Simulation summary

crystal	system	functional	remark	result
initially clean Pt(111) after adsorption of 22.5 H atoms per nm²	A = 0.80 nm² per surface cell	r2SCAN+rVV10	a rebuilt layer, which a real surface needn't reach; r2SCAN+rVV10's magnetism here may be an artefact	mean Bader charge before the modification (lifted surface Pt bonded to 6 H of the added atoms) -0.06 e; mean Bader charge after the modification (lifted surface Pt bonded to 6 H of the added atoms) 0.22 e; mean length of the intact back bonds to Pt before the modification (lifted surface Pt bonded to 6 H of the added atoms) 2.775 Å; mean length of the intact back bonds to Pt after the modification (lifted surface Pt bonded to 6 H of the added atoms) 2.817 Å
a rearranged form of bare monoclinic HfO2(001), after adsorbing 17.1 HF per nm²	1.05 nm² cell	r2SCAN+rVV10	a rebuilt layer, which a real surface needn't reach	mean Bader charge before the modification (surface O bonded to 1 H of the added atoms) -1.35 e; mean Bader charge after the modification (surface O bonded to 1 H of the added atoms) -1.31 e; mean length of the intact back bonds to Hf before the modification (surface O bonded to 1 H of the added atoms) 2.158 Å; mean length of the intact back bonds to Hf after the modification (surface O bonded to 1 H of the added atoms) 2.184 Å